{"formula": "ion-pair production in the gas phase (e + AlCl₃(PH₃) → AlCl₂(PH₃)⁺ + Cl⁻ + e)", "xc": "PBE0-D3(BJ)//ωB97X-D3(BJ)", "remark": "not checked against measurements", "thermochemical threshold Eth(0 K) [eV]": 7.90}
{"formula": "N-for-O substitution in amorphous Ga-Zn oxide with 2 Ga to every 1 Zn", "case": "at an O site originally bonded to Ga at 1.82 Å, Ga at 1.84 Å, Zn at 1.95 Å", "xc": "r²SCAN", "remark": "a learned potential made the glass; not checked against measurements, and a related check on crystals missed; a single hole may be bound too weakly; one site in one model", "E_CBM - E(+/0) [eV]": 1.39, "E_CBM - E(0/−) [eV]": 0.69, "E(+/0) - E_VBM [eV]": 0.65, "E(0/−) - E_VBM [eV]": 1.35}
{"formula": "cubic O₃Y₂", "case": "Y-site Si (Si_{Y}), on the 24d site with 6 O neighbours at a mean 2.28 Å, with the pure elements as reservoirs", "xc": "r2SCAN with HSE06 band edges", "remark": "not checked against measurements", "defect formation enthalpy with the Fermi energy at midgap [eV]": 3.53, "q minimizing the formation energy E_f(q) at EF = Eg/2 above the VBM [e]": 1}
{"formula": "excess Mo atom in non-crystalline Al₂O₃", "case": "charge +2, Fermi level at mid-gap, mean over cells' lowest sites", "xc": "r2SCAN+rVV10 on r2SCAN geometries", "remark": "not checked against measurements; a learned potential made the glass; the glass settled further in some cells", "formation energy with μ_Mo = E(bulk Mo) [eV]": 2.55, "solution energy relative to a free Mo atom [eV]": -3.44}
{"formula": "gas-phase dissociation Ir(CO)(PMe3) → Ir(PMe3) + CO", "xc": "PBE0-D3(BJ)//ωB97X-D3(BJ)", "remark": "not checked against measurements", "BDE(0 K) [eV]": 2.52}
{"formula": "Si–N bond cleavage by aqueous HF₂⁻ in the silicon nitride cluster model Si(NH₂)(OH)₂-NH₂", "case": "3 further explicit waters, etchant at 1 mol/L, associative path", "xc": "LC-ωPBE-D3(BJ)/SMD//B3LYP-D4", "remark": "this method missed its lab check; the change with temperature is unreliable; ωB97M-V's Si-N barriers are far below those from measured etch rates", "common logarithm of the transition-state theory (TST) rate per bond per second in 1 molar etchant at 80 °C": 5.1}
{"formula": "α-cristobalite SiO2(101) with 4.9 F per nm²", "case": "ligand transfer F* + Si(CH3)3(NMe2) → NMe2* + SiF(CH3)3, which hands NMe2 to a top Si atom (originally bonded to 3 O and 1 F), 1.63 nm² cell", "xc": "ωB97M-V//r2SCAN+rVV10 with a CCSD(T) cluster correction", "remark": "not checked against measurements", "E_ads before reaction (negative = bound) [eV]": -0.56, "reaction energy from the separated reactants to the separated products [eV]": -0.40, "E(adsorbed products) − E(separated reactants) [eV]": -0.84, "energy of the desorbed gaseous product relative to its adsorbed state [eV]": 0.44}
{"formula": "decomposition of surface-bound CH₃CH₂C(O)CHCCHC to surface-bound CH₃CH₂C(O)CHCCC and hydrogen adatom on Ir(211)", "xc": "RPBE//rev-vdW-DF2", "activation energy (Ea) relative to the adsorbed reactant state [eV]": 0.88}
{"formula": "gaseous SiHCl2I", "case": "name: dichloroiodosilane", "xc": "r2SCAN-D4//ωB97X-D3(BJ)", "remark": "not checked against measurements", "adiabatic electron affinity (AEA) [eV]": 1.13, "negative-ion vertical detachment energy [eV]": 2.67}
{"formula": "propene adsorbed on hydroxylated α-Al2O3(0001), with 15.3 bridging OH per nm²", "case": "coverage 0.73 per nm², intact", "xc": "r2SCAN+rVV10", "net atoms-in-molecules (Bader) charge on the adsorbate [e]": 0.02, "vacuum-level change caused by the adsorbate [eV]": -0.02}
{"formula": "gas-phase dissociation GaF3(SMe2) → GaF3 + Me2S", "xc": "PBE0-D3(BJ)//ωB97X-D3(BJ)", "remark": "not checked against measurements", "BDE(0 K) [eV]": 1.36}
{"formula": "amorphous indium zinc oxide with an atomic In:Zn ratio of 2:1", "case": "nearest metal to an H on metal at interstitial H (charge -1)", "xc": "HSE06 ΔSCF on r2SCAN geometries", "remark": "not checked against measurements; a learned potential made the glass; most sites probably have a lower form", "1-standard-deviation spread of the Zn 2p XPS chemical shift over the 4 sites at which that atom is zinc [eV]": 0.21}
{"formula": "a free-standing (100) film of 4 cation layers cut from α-PbO2-type (Pbcn) SnO2", "case": "indexed on a 4.7 × 5.7 × 5.2 Å cell, bare", "xc": "LDA on r2SCAN+rVV10 geometries", "remark": "not checked against measurements", "γ_surf (mean of both faces) [J m-2]": 1.9, "energy relative to bulk rutile (P42/mnm) [meV per cation]": 944.7, "parent-crystal energy referenced to the bulk P42/mnm rutile phase [meV per cation]": 36.8, "magnitude of the vacuum potential step across the slab [eV]": 0.00}
{"formula": "free-standing Hf₀.₅Zr₀.₅O₂ slab (parent phase: antipolar orthorhombic Pbca, orientation: (001), cation layers: 6)", "case": "indexed on a 10.0 × 5.2 × 5.1 Å cell, Hf and Zr in alternate planes, with 5 H2O taken up on each face per 53 Å² cell", "xc": "one-shot HSE06 on r2SCAN+rVV10 orbitals and geometries", "remark": "not checked against measurements", "E_form from bulk monoclinic P21/c and free molecular H₂O at 0 K [meV per cation]": -14.4, "parent-crystal ΔE vs. bulk monoclinic (P21/c) [meV per cation]": 55.1}
{"formula": "short-circuited MoSi₂(110)/wurtzite AlN(0001)/MoSi₂(110) capacitor", "case": "8 cation planes thick, tetragonal MoSi2 strained to fit the film, abrupt single-domain model", "xc": "RPBE on r2SCAN+rVV10 geometries", "remark": "the same calculation in HSE06 missed its lab check; an electrode reconstructed", "n-type Schottky barrier with polarisation pointing away from the interface [eV]": 2.40, "electron barrier height for polarization directed toward the interface [eV]": 2.35, "hole Schottky barrier height with polarization pointing away from the interface [eV]": 1.93, "φBp at the interface where P points from the film into the electrode [eV]": 1.98}
{"formula": "H/Si(001)-(2×1), H-covered everywhere but the reaction site", "case": "reaction C2H4(g) → C2H4* (addition to dangling bonds; one C atom bonds to each site) at the two atoms of one dimer (bare Si and bare Si), 2.36 nm² cell", "xc": "HSE06-D3(BJ)//r2SCAN+rVV10 with a CCSD(T) cluster correction", "remark": "r2SCAN+rVV10 missed its lab check on barriers", "barrier height referenced to the adsorbed state [eV]": 0.16, "ETS relative to separated reactants [eV]": -0.34, "reverse barrier [eV]": 1.94}
{"formula": "InGaZnO4", "sg": "P2/m", "case": "N on O's site next to Si on Ga's site, Ga and Zn ordered in rows, charge +1, spin 1/2, on the O site with 2 Ga and 2 Zn at a mean 2.03 Å, about C1 symmetry, nucleus: O with 1 Ga at 1.85 Å and 2 Zn at 1.95 to 1.96 Å, 2.67 Å from the atom with the most spin", "xc": "HSE06", "isotropic ¹⁷O HFCC [MHz]": -30.6, "anisotropic ¹⁷O hyperfine coupling constant b (A∥ = a + 2b) [MHz]": -10.8, "¹⁷O CQ [MHz]": 3.40, "quadrupolar asymmetry parameter ηQ": 0.87, "Voronoi atomic spin population ρ [electrons]": 0.062, "integrated s spin density inside the atomic PAW sphere [electrons]": 0.004}
{"formula": "3C-CSi", "case": "C-site B (B_{C}), 3C polytype, charge +1, spin 1, about C3v symmetry, nucleus: C with 4 Si at 1.88 to 1.89 Å, 6.16 Å from the atom with the most spin, mean of 6 alike", "xc": "HSE06", "remark": "the ground state is unsure", "isotropic HFCC for ¹³C [MHz]": 1.46, "dipolar part of the ¹³C hyperfine interaction, (A∥ − A_iso)/2 [MHz]": 1.09, "Voronoi atomic spin population ρ [electrons]": 0.018, "integrated s spin density inside the atomic PAW sphere [electrons]": 0.001, "p-orbital spin population in the atom's PAW sphere [electrons]": 0.011}
{"formula": "cubic AlRu", "sg": "#221", "case": "under a constant hydrostatic tension of 2 GPa, in tension along [111], other stresses relaxed, stress and strain counted from the hydrostatic state", "xc": "r²SCAN", "remark": "run without spin, though a magnetic state lies lower at the highest stress", "length of the most stretched Ru–Al bond at 0% tensile strain [Å]": 2.589, "length of the most stretched Ru–Al bond at 1% tensile strain [Å]": 2.615, "length of the most stretched Ru–Al bond at 2.5% tensile strain [Å]": 2.654, "length of the most stretched Ru–Al bond at 5% tensile strain [Å]": 2.719, "length of the most stretched Ru–Al bond at 7.5% tensile strain [Å]": 2.784, "length of the most stretched Ru–Al bond at 10% tensile strain [Å]": 2.848}
{"formula": "polar orthorhombic (Pca21) ZrO2 with La on 12.5% of the cation sites and compensating vacancies on 3.12% of the O sites", "case": "stress-free, one quasi-random Zr28La4O62 cell, single domain, axis 1 the long one and 3 along the polarization as counted from fluorite", "xc": "HSE06", "remark": "not checked against measurements; the polar phase is strongly distorted", "elastic constant C11 [GPa]": 271, "elastic constant C22 [GPa]": 374, "elastic constant C33 [GPa]": 360, "elastic constant C23 [GPa]": 127, "elastic constant C13 [GPa]": 81, "elastic constant C12 [GPa]": 106}
{"formula": "La/Al co-doped SrTiO₃ perovskite (1 La replacing Sr and 1 Al replacing Ti per 4 f.u.)", "case": "lowest arrangement found, (001) film at -3% biaxial strain, space group P2, pseudocubic axes a ≤ b", "xc": "r2SCAN+rVV10", "remark": "this method missed its lab check; for one orientation of the dopants; r2SCAN+rVV10 missed a lab check of how strain shifts anatase's soft mode; omits the quantum motion that keeps real SrTiO3 non-polar", "frequency of the soft mode polarized along a [cm⁻¹]": 199, "soft-mode wavenumber along b [cm⁻¹]": 162, "soft TO mode frequency for E ∥ c [cm⁻¹]": 111, "a-axis soft-mode contribution normalized to the a-axis ionic dielectric constant": 0.36, "proportion of the ionic dielectric response along b arising from the soft phonon": 0.11, "soft-mode share of the c-axis lattice permittivity": 0.52}
{"formula": "*AlH₂Cl → *AlH₂ + *Cl on Al₃Ti(110) (Al-terminated)", "xc": "optB88-vdW//rev-vdW-DF2", "remark": "this method puts whole depositions too far uphill", "ΔrE for separately adsorbed species [eV]": 0.31}
{"formula": "hydrogenated amorphous silicon (a-Si:H) containing 10% hydrogen (H₁₂Si₁₀₈ supercell)", "case": "reaction Si-H + H2 → Si-H + H2 of one molecule with one Si-H bond, at one 1.5 Å bond picked for a low transition state, with the attacked Si bonded to 1 H and 3 Si, and the leaving H to 1 Si", "xc": "r2SCAN+rVV10", "remark": "a learned potential made the glass; other bonds change too; some cells of the glass have a lower form; the highest of 2 saddles; a higher saddle may lie on the way", "ZPE correction to the barrier measured from the separated reactants (free gas and empty glass) [eV]": 0.05}
{"formula": "layered hexagonal phase of GaN with a scandium cation fraction of 20.8%, constrained to stay flat", "case": "stress-free, one quasi-random Ga38Sc10N48 cell", "xc": "r2SCAN+rVV10", "V/N_cation [Å^3]": 22.90, "c/a": 1.350}